DFT results

Calculations on the reaction AlCl2* + F* → Al vacancy + AlFCl2(g) at a top Al atom (originally bonded to 4 F and 2 O) on AlOF in the amorphous phase (rebuilt surface geometry, in-plane cell area 1.39 nm²) with HSE06-D3(BJ)//r2SCAN+rVV10 (remark: not checked against measurements; a state may be metastable; one site of one small amorphous model) yield an energy required for desorption of the etch product of 5.19 eV.
Calculations on the reaction InBr* + 2 F* → In vacancy + InF2Br(g) at a top In atom (originally bonded to 3 O and 3 F) on fluorinated bixbyite In2O3(111) with 3.4 F/nm² (1.78 nm² supercell) with HSE06-D3(BJ)//r2SCAN+rVV10 (remark: not checked against measurements) yield an energy required for desorption of the etch product of 6.01 eV.
With r2SCAN+rVV10, we obtain for the reaction InBr2* + F* → In vacancy + InFBr2(g) at a top In atom (originally bonded to 6 F) on InF3(01-12) (1.17 nm² supercell) (remark: not checked against measurements; a state may be metastable) an energy required for desorption of the etch product of 3.92 eV.
With HSE06-D3(BJ)//r2SCAN+rVV10, we obtain for the reaction Hf(TMEDA)* + 4 F* → HfF4(TMEDA)(g) (TMEDA = tetramethylethylenediamine) at the added Hf atom (originally bonded to 6 F) on HfF4(100) with one added HfF4 unit (1.52 nm² supercell) (remark: not checked against measurements) an energy required for desorption of the etch product of 2.49 eV.
With rev-vdW-DF2//r2SCAN+rVV10, we obtain for the reaction Al(NH3)* + 3 F* → Al vacancy + AlF3(NH3)(g) at a top Al atom (originally bonded to 5 F) on α-AlF3(11-20) (1.39 nm² supercell) (remark: not checked against measurements) an energy required for desorption of the etch product of 3.86 eV.
With rev-vdW-DF2//r2SCAN+rVV10, we obtain for the reaction Al(acnac)3* + 3 H* (on O) → Al vacancy holding 3 H + Al(acnac)3(g) (acnac = 4-iminopent-2-en-2-olate) at a top Al atom (originally bonded to 3 O) on bare a-Al2O3 slab (1.11 nm² supercell) (remark: not checked against measurements; a state may be metastable; crowded by its periodic images; one patch of a glass that a learned potential made) an energy required for desorption of the etch product of 2.38 eV.
Calculations on the reaction Zr(dmae)* + 3 F* → Zr vacancy + ZrF3(dmae)(g) (dmae = 2-dimethylaminoethoxide) at a top Zr atom (originally bonded to 6 F) on β-ZrF4(100) (1.54 nm² cell) with RPBE//r2SCAN+rVV10 (remark: not checked against measurements) yield an energy required for desorption of the etch product of 0.79 eV.
Calculations on the reaction Zr(acac)4* → Zr vacancy + Zr(acac)4(g) at a top Zr atom (originally bonded to already come out onto the surface, 6.4 Å from its site, and has 6 F) on fluorinated m-ZrO2(-111) with 18.0 F/nm² (rebuilt surface geometry, in-plane cell area 1.33 nm²) with ωB97M-V//r2SCAN+rVV10 (remark: not checked against measurements; a state may be metastable; crowded by its periodic images; includes a rearrangement of the surface; the surface has many rebuilt forms, and lower ones may exist; the surface is metastable, as it has a lower form) yield an energy required for desorption of the etch product of 3.65 eV.
With ωB97M-V//r2SCAN+rVV10, we obtain for the reaction Ca(acac)2* + 2 H* (on O) → Ca vacancy holding 2 H + Ca(acac)2(g) at a top Ca atom (originally bonded to 5 O) on bare CaO(100) (1.37 nm² cell) (remark: not checked against measurements) an energy required for desorption of the etch product of 3.97 eV.
With HSE06-D3(BJ)//r2SCAN+rVV10, we obtain for the reaction Y(hfac)3* → Y vacancy + Y(hfac)3(g) at a top Y atom (originally bonded to 8 F) on YF3(010) (1.66 nm² supercell) (remark: not checked against measurements; a state may be metastable; crowded by its periodic images) an energy required for desorption of the etch product of 2.87 eV.
Calculations on the reaction GaCl2* + F* → Ga vacancy + GaFCl2(g) at a top Ga atom (originally bonded to 6 F) on sixfold-coordinated site on GaF3(01-12) (2.01 nm² supercell) with rev-vdW-DF2//r2SCAN+rVV10 (remark: not checked against measurements; a state may be metastable) yield an energy required for desorption of the etch product of 2.95 eV.
With ωB97M-V//r2SCAN+rVV10, we obtain for the reaction ScCl3* → Sc vacancy + ScCl3(g) at a top Sc atom (originally bonded to 6 F) on sixfold-coordinated site on ScF3(100) (1.62 nm² supercell) (remark: not checked against measurements; a state may be metastable; includes a rearrangement of the surface; the vacancy's form may be peculiar to r2SCAN+rVV10) an energy required for desorption of the etch product of 4.34 eV.
Calculations on the reaction Ti(CF3COO)4* + 4 H* (on O) → Ti vacancy holding 4 H + Ti(CF3COO)4(g) at a top Ti atom (originally bonded to 5 O) on TiO2 (rutile, P4₂/mnm, clean (110) surface) (1.15 nm² supercell) with HSE06-D3(BJ)//r2SCAN+rVV10 (remark: not checked against measurements; a state may be metastable; crowded by its periodic images; sensitive to the slab's thickness) yield an energy required for desorption of the etch product of 4.31 eV.
With RPBE//r2SCAN+rVV10, we obtain for the reaction Co(CH3)* + Cl* → Co vacancy + CoCl(CH3)(g) at a top Co atom (originally bonded to 5 Cl) on CoCl2(10-14) (1.49 nm² supercell) (remark: not checked against measurements; another spin state is close in energy) an energy required for desorption of the etch product of 0.43 eV.
With HSE06-D3(BJ)//r2SCAN+rVV10, we obtain for the reaction Ga(HCOO)* + 2 F* → Ga vacancy + GaF2(HCOO)(g) at a top Ga atom (originally bonded to 3 F and 2 O) on fluorinated β-Ga2O3(010), with 11.6 F per nm² (1.37 nm² cell) (remark: not checked against measurements; the surface is metastable, as it has a lower form) an energy required for desorption of the etch product of 4.95 eV.
With RPBE//r2SCAN+rVV10, we obtain for the reaction Zn(OCH3)2* → Zn vacancy + Zn(OCH3)2(g) at a top Zn atom (originally bonded to 5 F) on ZnF2(110) (1.65 nm² supercell) (remark: not checked against measurements) an energy required for desorption of the etch product of 1.89 eV.